{"formula": "Bi3SbV4O16", "sg": "P2", "xc": "r2SCAN meta-GGA", "remark": "doubtful: the cell and its end members may not have kept one structure", "E_mix (ref. BiVO4 and SbVO4, both Pbcn) [meV/atom]": 0.714}